Within HSE, strontium hafnium sulfide (Sr2HfS4) [Pbca, no. 61] is found to have a computed energy band gap of 2.5 eV.

Within r²SCAN, Nd2W3O12 [C2/c] (remark: 4f levels left out) is found to have a computed energy band gap of 4.2 eV.